Computed values

monoclinic C<sub>10</sub>H<sub>8</sub>F<sub>6</sub>N<sub>8</sub>O (No. 9) by r2SCAN+rVV10 shifted to the HSE06 gap -> n(0) 1.67, ion-clamped dielectric constant 2.77, index of refraction at 589 nm 1.70, long-wavelength refractive-index anisotropy 0.338, birefringence at a wavelength of 589 nm 0.376, ν<sub>d</sub> 28
orthorhombic GaPb<sub>2</sub>SbS<sub>5</sub> (No. 36), Mössbauer signal from 121Sb nuclei by r2SCAN -> Sb Mössbauer isomer shift with respect to InSb -6.92 mm/s, antimony nuclear quadrupole coupling e²Qq 7.28 mm/s, electric field gradient V<sub>zz</sub> at Sb -16.6 ×10²¹ V/m², asymmetry parameter of the electric field gradient at Sb 0.08
U2PtC2 (I4/mmm) by r2SCAN -> spontaneous magnetization 0.48 T, Fermi-level spin polarization 35 %
monoclinic EuAt<sub>2</sub>·2H<sub>2</sub>O (No. 15) by r2SCAN -> hydrogen 1s occupation number per atom 0.4, occupied H 1s band center relative to the valence band maximum -10.58 eV, astatine 6p occupation number per atom 5.4, occupied At 6p band center relative to the valence band maximum -3.13 eV